DFT results

formula	symmetry	system	functional	result
In2GaAl3N6	#8	under biaxial strain of +1.5% in the (001) plane	PBE	lattice constant a 12.30 Å; unit cell dimension b 3.323 Å; c lattice constant 7.723 Å; crystal density 5.058 g cm⁻³; average nearest-neighbor distance 1.964 Å; distance from indium to the closest atom in its first coordination shell 2.125 Å
Ga2PAs	#160	in the unit cell of In2PAs	PET-OMAD-S (machine-learned potential)	frequency of the lowest Γ-point optical mode (negative values denote imaginary frequencies) 77.55 cm⁻¹
RbKDy2S4	#12	under biaxial strain of -2% in the (001) plane	PBE	calculated band-gap energy 0.00 eV
niobium(IV) telluride	-	two-dimensional (2D) nanosheet	AM05	formation enthalpy -0.39 eV atom⁻¹